SrRhPuO6 [P-31c]; r²SCAN+U; atomic volume 15 Å^3/atom
monoclinic Li4PdCrO6 [C2, monoclinic]; r²SCAN; atomic volume 9 Å^3/atom